Within r2SCAN, orthorhombic Zn11Mn3 (Immm) is found to have a mean atomic volume of 15 Å³/atom.

Ba8CrNb7O28 (Cm) was studied in r2SCAN, where its mean atomic volume equals 20 Å³/atom.

tetragonal Hf2SiAs2Te (P-4m2) was studied in r2SCAN, where its mean atomic volume equals 20 Å³/atom.

Within r2SCAN+rVV10, orthorhombic Ni4Hf3Ge2As2 (Immm) (NSP calculation) is found to have a mean atomic volume of 15 Å³/atom.

cubic ordered In0.875Al0.125P (F-43m) was studied in r2SCAN, where its mean atomic volume equals 25 Å³/atom.

Within r2SCAN, rhombohedral Cs2PtI6O18 (R-3) is found to have a mean atomic volume of 17 Å³/atom.

Within r2SCAN, rhombohedral Ga4CdAs4Se (R3m) is found to have a mean atomic volume of 24 Å³/atom.

Within r2SCAN, Pd4Pt5Al4 (I4/m) is found to have a mean atomic volume of 15 Å³/atom.

Within r2SCAN, orthorhombic WZrN2 (Pnma) is found to have a mean atomic volume of 11 Å³/atom.

Within r2SCAN, monoclinic GaIr2La2 (C2/c) is found to have a mean atomic volume of 22 Å³/atom.

Within r2SCAN, monoclinic In3AsP2 (Cc) is found to have a mean atomic volume of 27 Å³/atom.

Within r2SCAN+rVV10, monoclinic U2Ca3Na6O12 (C2) is found to have a mean atomic volume of 14 Å³/atom.

Within r2SCAN+rVV10, rhombohedral SnPbTe2 (R-3m) is found to have a mean atomic volume of 33 Å³/atom.

triclinic WV7Cu16Cs8Se32 (P1) was studied in r2SCAN+rVV10, where its mean atomic volume equals 26 Å³/atom.

Within r2SCAN, orthorhombic Ni4Ca3Ge4 (Immm) is found to have a mean atomic volume of 17 Å³/atom.

orthorhombic Ru48W15Y (Fmm2) was studied in r2SCAN, where its mean atomic volume equals 14 Å³/atom.